Compound	Symmetry	System	Theory	Energy relative to the unstrained structure [meV atom⁻¹]	Average of the two in-plane principal stresses (tension taken as positive) [GPa]
ordered PbHf0.5Ti0.5O3	P4mm	+1.6% isotropic strain within the (110) plane	MACE-MPA-0 (machine-learned potential)	3.697	2.516